rev-vdW-DF2 gives NH2 adsorbed on Al/Ru-terminated RuAl(110) a net Bader charge on the adsorbate of -0.35 e, a work function change on adsorption (one adsorbate per 1.01 nm²) of -0.38 eV and a highest harmonic wavenumber of the adsorbate of 3412 cm-1.

rev-vdW-DF2 predicts that Mo(321) precovered with 10.8 H per nm², with adsorbed Mo(N(CH3)2)4 (1.67 nm² cell) has a net Bader charge on the adsorbate of -0.32 e, a work function change on adsorption of -1.67 eV and a highest harmonic wavenumber of the adsorbate of 3093 cm-1.

rev-vdW-DF2 gives CH3O on EtCp-precovered Ru(10-15) (1.8 EtCp/nm²) (1.69 nm² cell) a net Bader charge on the adsorbate of -0.51 e, a work function change on adsorption of -0.14 eV and a highest harmonic wavenumber of the adsorbate of 2970 cm-1.

rev-vdW-DF2 predicts that CHCCCHCO adsorbed on the Rh(100) surface has a net Bader charge on the adsorbate of -0.88 e, a work function change on adsorption (one adsorbate per 1.16 nm²) of -0.37 eV and a highest harmonic wavenumber of the adsorbate of 3024 cm-1.

rev-vdW-DF2 predicts that OOH adsorbed on Ir(111) precovered with 2.9 CH2CHCH2 per nm² (1.03 nm² cell) (remark: an adsorbed state may be short-lived) has a net Bader charge on the adsorbate of -0.47 e, a work function change on adsorption of 0.48 eV and a highest harmonic wavenumber of the adsorbate of 3074 cm-1.

rev-vdW-DF2 predicts that Ni(EtCp)2 adsorbed on Al/Ni-terminated NiAl(110) precovered with 11.0 H per nm² (1.64 nm² cell) has a net Bader charge on the adsorbate of 0.14 e, a work function change on adsorption of -0.81 eV and a highest harmonic wavenumber of the adsorbate of 3152 cm-1.

r²SCAN+rVV10 predicts that WCl5 precursor or reactant on an unpassivated monoclinic HfO2(001) surface (coverage 0.95 per nm², intact) (remark: the surface is metastable, as it has a lower form; at best metastable, as a reacted form is lower in r2SCAN+rVV10) has a net Bader charge on the adsorbate of -0.37 e, a vacuum level shift on adsorption of 0.13 eV and a magnitude of the adsorbate's Hirshfeld spin moment of 1.00 μB.

rev-vdW-DF2 predicts that Cu(P(CH3)3) adsorbed on Al-terminated θ-CuAl2(001) precovered with 10.9 Al per nm² (1.83 nm² cell) has a net Bader charge on the adsorbate of -1.03 e, a work function change on adsorption of -0.67 eV and a highest harmonic wavenumber of the adsorbate of 3026 cm-1.